Simulation summary

PBE0 gives B2NP (P3m1) a theoretical lowest direct bandgap of 2.569 eV. DFT (r2SCAN) predicts that 2H-CSi (starting prototype: wurtzite) has a theoretical lowest direct bandgap of 4.491 eV. As measured, CSi (3C, F-43m) has a smallest direct gap of 6.0 eV (298 K).